cubic dicalcium nitride (Ca2N) in Fd-3m, #227 by r²SCAN => ΔEf -0.9 eV/atom
hexagonal rhodium monotelluride (RhTe) in P6_3/mmc, #194 by r²SCAN+rVV10 => ΔEf -0.3 eV/atom
tetragonal Lu-Pd-In compound Lu2Pd2In in P4/mbm, #127 by r²SCAN => ΔEf -0.9 eV/atom
tetragonal lithium thiogallate (LiGaS2) in I-42d, #122 by r²SCAN+rVV10 => ΔEf -1.2 eV/atom
tetragonal titanium niobium germanide TiNb2Ge in P4_2/mmc, #131 by r²SCAN => ΔEf -0.4 eV/atom
KIrS2 in R-3m by r²SCAN => ΔEf -0.9 eV/atom
cubic Na-Hg compound NaHg in Fd-3m, #227 by GGA-PBE => ΔEf -0.2 eV/atom [measured: NaHg (phase not stated): formation enthalpy -11.3 kcal/mol (298 K)]
monoclinic lanthanum bismuth copper sulfide LaBiCu2S4 in Pm, #6 by r²SCAN => ΔEf -1.0 eV/atom
cubic Hf-Ti-Be compound HfTiBe2 in Fm-3m, #225 by r²SCAN => ΔEf -0.1 eV/atom
W2SiP in P-6m2 by r²SCAN => ΔEf -0.3 eV/atom
orthorhombic La2(CN2)NBr in Cmmm, #65 by r²SCAN => ΔEf -1.5 eV/atom
Ba3Cd2As4 in C2/m by r²SCAN+rVV10 => ΔEf -1.1 eV/atom